compound	system	theory	remark	oxygen-17 quadrupolar coupling C_Q [MHz]
amorphous InGaZnO$_{4}$ quenched at 270 K/ps	O atom (bonded to 1 In, 2 Ga and 1 Zn; 2.62 Å from the defect) at an O vacancy (charge 0; the missing O was bonded to 1 In, 1 Ga and 2 Zn; nearest metals Zn at 1.7 Å, Zn at 1.7 Å, Ga at 1.7 Å, In at 2.4 Å and In at 3.4 Å)	HSE06 on r2SCAN geometries	such values missed their lab check; a learned potential made the glass; includes a lasting rearrangement of the glass	-2.12